the reaction Al(acac)Cl2* → AlCl2* + acac* on Al/Sc-terminated Al3Sc(111), acac: acetylacetonate
functional: rev-vdW-DF2
remark: this method puts whole depositions too far uphill
reaction energy (each species adsorbed separately): 0.39 eV

bare copper(111), reaction RuCp2 → C10H9Ru* + H* (by C-H scission; RuCp2 = bis(cyclopentadienyl)ruthenium) at a full inhibitor layer of butylphosphonic acid (bound by BuPO3H2 → PC4H10O3* + ½ H2; 5.4 per nm²), less one molecule per cell,, 1.48 nm² supercell
functional: r2SCAN+rVV10
remark: an unconfirmed saddle; the inhibitors move aside, over an unknown barrier; the reference layer relaxed to a lower form
Bader charge of the reacting Cu atom at the transition state: 0.17 e
Bader charge of the reacting C atom at the transition state: -0.30 e
Bader charge of the reacting H atom at the transition state: -0.04 e

the gas-phase addition WOCl4 + HCl → W(OH)Cl5
functional: transition-state theory with Eckart tunneling on CCSD(T)//ωB97X-D3(BJ)
remark: not checked against measurements; may be far slower at low pressure; its basis overbinds saddles with such heavy atoms, so the barrier is probably too low
log10 of the rate constant in cm³ molecule⁻¹ s⁻¹ (100 °C, high-pressure limit): -26.7
log10 of the rate constant in cm³ molecule⁻¹ s⁻¹ (200 °C, high-pressure limit): -23.9
log10 of the rate constant in cm³ molecule⁻¹ s⁻¹ (300 °C, high-pressure limit): -22.0
log10 of the rate constant in cm³ molecule⁻¹ s⁻¹ (400 °C, high-pressure limit): -20.7

gas-phase reaction NbCl5(NCMe) → NbCl5 + MeCN, NCMe: acetonitrile
functional: PBE0-D3(BJ)
Nb-N distance to the leaving ligand in the reactant: 2.299 Å
total Wiberg-Mayer bond order to the leaving ligand: 0.32
relaxed force constant of the bond that breaks: 89 N/m
Bader charge on the leaving ligand in the reactant: 0.07 e
electronic dissociation energy to unrelaxed fragments: 105 kJ/mol

gas-phase dissociation Rh(MeCp)(C2H4)2⁺ → Rh(C2H4)2⁺ + MeCp
functional: ωB97M-V//ωB97X-D3(BJ)
remark: not checked against measurements; a ground state's spin is unsure
dissociation energy at 0 K: 3.62 eV

F (interstitial) at the (110) NiAl // (0001) Ru coincidence interface, one solute per 0.93 nm² of interface, lattice-matched at 8:15 surface cells with a 30° twist, mismatch strain of -0.2% and -2.2% taken up by Ru
functional: r2SCAN meta-GGA
remark: not checked against measurements; an idealized interface, with no sites tried inside the Ru
segregation energy from an interstitial site in bulk NiAl (negative if bound) (most stable site): -0.85 eV

gas-phase reaction Si(NHiPr)(OMe)3 → Si(NH2)(OMe)3 + propene
functional: ωB97M-V//PBE0-D3(BJ)
remark: not checked against measurements
reaction enthalpy at 298 K: 68.5 kJ/mol
Gibbs energy of reaction at 298 K and 1 bar: 13 kJ/mol
Gibbs energy of reaction at 500 K and 1 bar: -27 kJ/mol
Gibbs energy of reaction at 700 K and 1 bar: -67 kJ/mol

a free-standing (011) film of 5 cation layers cut from polar orthorhombic (Pmn21) HfO2, indexed on a 3.4 × 5.1 × 3.8 Å cell, with 4 H2O taken up on each face per 43 Å² cell, faces named by its polarization as cut
functional: r2SCAN+rVV10
remark: not checked against measurements; the film left that phase as it relaxed, and what it became depends on the search
change from the bulk in the spacing between cation layers 1 and 2 (counted from the polarization's positive face): 3.2 %
change from the bulk in the spacing between cation layers 2 and 3 (counted from the polarization's positive face): 3.5 %
change from the bulk in the spacing between cation layers 3 and 4 (counted from the polarization's positive face): 3.4 %
change from the bulk in the spacing between cation layers 4 and 5 (counted from the polarization's positive face): 3.1 %

3-atom gold cluster on the (111) surface of aluminum, lowest-energy geometry found, no chemical reaction with the support
functional: r2SCAN+rVV10
remark: this method missed its lab check
binding energy per atom against isolated adatoms (positive if bound): 0.14 eV
energy to detach one atom as an isolated adatom: 0.22 eV
energy per atom relative to the bulk metal: -0.02 eV
binding energy per atom against free atoms (positive if bound): 3.83 eV

adsorbate-free Ir(111), reaction Br* + H* → HBr (ligand's removal by adsorbed hydrogen; following HBr → Br* + H*), 1.02 nm² surface cell
functional: transition-state theory on RPBE//r2SCAN+rVV10
remark: not checked against measurements; the products lie above the transition state
log10 of the rate constant of crossing the barrier in s⁻¹ (100 °C): -2.3
log10 of the rate constant of crossing the barrier in s⁻¹ (200 °C): 1.1
log10 of the rate constant of crossing the barrier in s⁻¹ (300 °C): 3.3
log10 of the rate constant of crossing the barrier in s⁻¹ (400 °C): 4.8

MoCpN adsorbed on Mo(110)
functional: rev-vdW-DF2
net Bader charge on the adsorbate: -1.64 e
work function change on adsorption (one adsorbate per 1.12 nm²): -0.82 eV
highest harmonic wavenumber of the adsorbate: 3113 cm-1

CH2C(CH2)CO* fragmentation step giving CH2CCH2* + CO* on an Ru(0001) slab
functional: optB88-vdW//rev-vdW-DF2
remark: the same calculation in rev-vdW-DF2 missed its lab check
activation barrier from the adsorbed reactant: 0.41 eV

NH2/NH-terminated β-Si3N4(0001) (6.0 and 6.0 nm⁻², respectively), etch step (*N)2(*NH)Si(NH2) + FNO(g) → (*N)2(*NH)SiF + NH2(NO)(g) (FNO replacing NH2), 1.50 nm² surface cell
functional: r2SCAN+rVV10
zero-point correction to the activation barrier (from the adsorbed state): 0.04 eV
zero-point correction to the transition-state energy (relative to the separated reactants): 0.08 eV
zero-point correction to the adsorption energy before reaction: 0.04 eV
zero-point correction to the reaction energy (from the separated reactants to the separated products): 0.03 eV

Bi on Cl's site in free-standing monolayer BiOCl
functional: r2SCAN+rVV10
remark: not checked against measurements
formation energy when neutral (from solid Bi and Cl2 gas): 4.33 eV

TaC (Fm-3m), Ge migration by the vacancy mechanism, on C's site, paired with a vacancy of C, rich limits set by the pure elements or spontaneous vacancies, ignoring other compounds
functional: optB86b-vdW on r2SCAN geometries
remark: the same calculation in r2SCAN missed its lab check; diffusion in real samples may be far faster
activation energy of diffusion with equilibrium vacancies (Ta-rich): 3.62 eV
activation energy of diffusion with equilibrium vacancies (C-rich): 4.22 eV

fluorine-on-oxygen substitutional defect in InGaZnO4 (amorphous, low density, 5.24 g/cm³), O site originally coordinated by two Ga at 1.81 and 1.86 Å and one Zn at 2.00 Å
functional: HSE06 (relaxed in HSE06)
remark: a learned potential made the glass; not checked against measurements; one site in one model
transition level below conduction band (+1/-1): -0.53 eV